Computed values

At the r2SCAN+rVV10 level, single-layer WSi₂N₄ supported on Co(101̄0) shows an unrelaxed work of adhesion of 0.567 J/m^2, an out-of-plane spacing between the 2D layer and the electrode of 2.553 angstrom, a WF of the contact of 4.876 eV and a vacuum level change (sheet-covered minus bare surface) of -1.474 eV.